Computed values

DD-PBE0 on HSE06 geometries run on monoclinic ZrO2, Be-on-Zr substitution, charge -1, spin 1/2, about C1 symmetry, nucleus: Zr with 7 O at 2.03 to 2.38 Å, 2.12 Å from the atom with the most spin (remark: this charge is never the stable one; the isotropic part lacks core polarization) finished: axial ⁹¹Zr hyperfine coupling b (A∥ = a + 2b) = -1.12 MHz